CuMo(110) surface (space group P4/mmm, tetragonal), 9.0 Å film by r2SCAN+SOC => average DOS within approximately ±0.2 eV of the Fermi level 1.137 states/eV per atom
BiNa2Cs(10-11) surface (space group P-3m1, trigonal), 8.9 Å film by sX-LDA (remark: doubtful: it includes the strain energy of another functional's geometry) => γ_surf 0.31 J/m²
Ni2Ir8V(100) surface (space group C2/m, monoclinic), 19.5 Å film by PBEsol => work function Φ 4.92 eV
CuSe2Cl (space group P2_1/c, monoclinic) by LDA => electron effective mass 0.85 m_0
gray As (space group R-3m), Sn substituting for As, 1 in 54 by LDA (remark: doubtful: it includes the strain energy of another functional's geometry) => energy of substitution -0.21 eV
CoRh, (110)-oriented film, about 9 Å thick ({100} on the underlying cubic axes), with Al for the outermost Co by r2SCAN (remark: doubtful) => work function Φ 4.96 eV
HfVAu4 (space group P4/mmm), (101) surface, 6.4 Å film by r2SCAN => work function Φ 4.66 eV
Pt7Pd5La2Sb2 (space group Fmm2, orthorhombic) by MS1 (remark: doubtful: it includes the strain energy of another functional's geometry) => mixing enthalpy with respect to P4/mmm LaPd6Sb and P4/mmm LaPt6Sb -21.39 meV atom⁻¹